Simulation summary

Stillinger-Weber (force field) predicts that Cd2ZnS3 (space group I-4m2) (uniaxial [100] strain of +2%) has a cell volume per atom of 23.2 Å³/atom. RPBE gives Mn5O8 (space group C2/m) a total magnetic moment per atom of 0.08 μB/atom. rev-vdW-DF2 gives Ge2Ti2Te5 (space group P-3m1) ((11-20) biaxial strain, ε = +1.5%) a density of states N(E) averaged over approximately E_F ± 0.2 eV of 0.718 states/eV per atom, an energy difference ΔE with respect to the unstrained lattice of 2.668 meV atom⁻¹ and an average in-plane stress (tensile positive) of 1.121 GPa. PET-OMAD-S (machine-learned potential) predicts that CdZn3S2Se2 (space group P3m1) has a Voigt–Reuss–Hill shear modulus of 25.98 GPa, a VRH-averaged elastic modulus E of 68.62 GPa, an elastic tensor component C11 of 96.30 GPa, an elastic tensor component C12 of 48.35 GPa, an elastic tensor component C13 of 40.54 GPa and an elastic tensor component C33 of 124.1 GPa. PBE gives a sheet of HfZrS2Se2 (+0.75% biaxial strain in its plane) a valence band maximum below the vacuum level of 5.94 eV. PBE gives In2GaAl3As6 (space group P3m1) a ΔE_f of -0.35 eV per atom. LDA gives NiTe (space group P63/mmc) (on the lattice of TiTe) a maximum local spin moment of 0.000 μ_B. HSE06 predicts that rock-salt NdSe (space group Fm-3m) has a total magnetic moment per atom of 1.64 μB/atom. PBEsol gives HfZrN (space group Cmmm) an a-axis length of 7.467 Å, a b-axis lattice constant of 7.612 Å, a lattice constant c of 3.247 Å, a mass density of 10.21 g/cm³, a mean distance to the closest neighbouring atom of 2.225 Å and a shortest N–X distance (X in the first shell) of 2.210 Å. WC predicts that ZrTiN2 (space group Pmmn) has a density of states N(E) averaged over approximately E_F ± 0.2 eV of 0.334 states/eV per atom. rev-vdW-DF2 gives PdReSe4 (space group P3m1) (at 1.5 GPa) a total magnetic moment per atom of 0.16 μB/atom. PBEsol gives SnGeBi2Te5 (space group P1) (P1 ordering, 56% unlike pairs) (remark: doubtful: the gap is so narrow that the bands may be inverted) a m_e* of 0.12 m_e. PBEsol+SOC predicts that TiPdSi2 (space group P2_1/m) (under biaxial strain of +2.4% in the (100) plane, other dimensions fixed) has a density of states N(E) averaged over approximately E_F ± 0.2 eV of 0.344 states/eV per atom. SCAN predicts that Sc2InGaO6 (space group P-6m2) (remark: doubtful: it includes the strain energy of another functional's geometry) has a ΔE_f of -2.86 eV per atom. PBEsol gives tetragonal perovskite PbTiO3 (under biaxial strain of +3% in the (110) plane, other dimensions fixed) a static dielectric constant κ of 66.4. In the lab, unstrained PbTiO3 (P4mm) shows a static permittivity of 200 (ceramic, approximate). PBE predicts that ScGe2SbTe5 (space group P3m1) ((0001) biaxial strain, ε = +1.5%) has a m_e* of 0.25 m_e. r2SCAN gives willemite-II Si3N4 (space group I-43d) (remark: doubtful: it includes the strain energy of another functional's geometry) a ΔE_f of -1.18 eV per atom. Experiment gives Si3N4 (phase not stated) a formation enthalpy of -787.8 kJ/mol (298.15 K). LDA gives TiO2(B) ((001) biaxial strain, ε = +0.8%) an energy difference ΔE with respect to the unstrained lattice of 1.843 meV atom⁻¹ and an average in-plane stress (tensile positive) of 3.190 GPa. PBE predicts that Mg2PdAg (space group P4/mmm) (under biaxial strain of +3.6% in the (110) plane, other dimensions fixed) (remark: without LO-TO splitting) has a highest phonon wavenumber at q = 0 (without LO–TO splitting) of 240 cm-1. PW91 predicts that Hf2NbO6 (space group P-3m1) (uniaxial [0001] strain of -3.6%) (remark: doubtful: the average over energy may be far from the value at the Fermi level itself, and can even change the other way) has a density of states N(E) averaged over approximately E_F ± 0.2 eV of 0.716 states/eV per atom. PBE gives CuZnTi2O6 (space group R3) (remark: doubtful) a total magnetic moment per atom of 0.10 μB/atom. PBE gives Fe3Ni2 (space group P4/mmm) ((001) biaxial strain, ε = -1.2%) an a-axis length of 2.466 Å, a lattice constant c of 18.50 Å, a mass density of 8.408 g/cm³, a mean distance to the closest neighbouring atom of 2.466 Å, a shortest Ni–X distance (X in the first shell) of 2.466 Å and a largest Ni–ligand distance in the first coordination shell of 2.524 Å. PET-OMat-S (machine-learned potential) gives Mn2NCl (space group P3m1) a cell volume per atom of 13.7 Å³/atom. PBE0 predicts that Hf2SnSiO8 (space group I-4m2) ((001) biaxial strain, ε = +2%) has a calculated energy gap of 6.13 eV.